At the HSE06 (relaxed in HSE06) level, the F_O defect in a-In-Ga-Zn-O with a cation ratio of In:Ga:Zn = 2:1:3 (mean across sites, E_F at CBM, reservoirs ½F2 and ½O2) (remark: a learned potential made the glass; not checked against measurements; some of its traps are shallow in r2SCAN, and may ionise in a larger cell) shows an E^f (q = -1) of 0.68 eV.

At the r2SCAN on HSE06 geometries level, the (C_{O}–H_{i}) defect complex in monoclinic zirconium(IV) oxide (charge 0, spin 1/2, on the O site with 3 Zr at a mean 2.09 Å, about C1 symmetry, nucleus: O with 4 Zr at 2.16 to 2.27 Å, 2.88 Å from the atom with the most spin) (remark: this charge is never the stable one) shows a ¹⁷O nuclear quadrupole coupling e²Qq/h of -0.73 MHz and a net unpaired spin inside the atomic Voronoi polyhedron of 0.031 electrons.

At the HSE06 hybrid DFT level, W_{i} in HfZrO4 (hafnium zirconate) (Cmmm, no. 65) (remark: a lower state may be missing; spin-orbit coupling matters here, and is left out; less sure for a partly filled d or f shell; a charge may not be stable; the host's gap may be too narrow; this method missed its lab check) shows a (5+/4+) defect level above the top of the valence band of 2.54 eV, a (5+/4+) defect level below the bottom of the conduction band of 2.78 eV, a (4+/3+) defect level above the top of the valence band of 2.94 eV, a (4+/3+) defect level below the bottom of the conduction band of 2.38 eV, a (3+/2+) defect level above the top of the valence band of 3.16 eV and a (3+/2+) defect level below the bottom of the conduction band of 2.15 eV.

According to PBEsol on HSE06 geometries, S_{O} in bixbyite diindium trioxide (Ia-3, no. 206) (charge +1, spin 1/2, about C1 symmetry, nucleus: In with 6 O at 2.12 to 2.25 Å, 3.57 Å from the atom with the most spin) (remark: this charge is never the stable one) has an indium-115 quadrupole coupling constant eQV_zz/h of 127 MHz and a net unpaired spin inside the atomic Voronoi polyhedron of -0.003 electrons.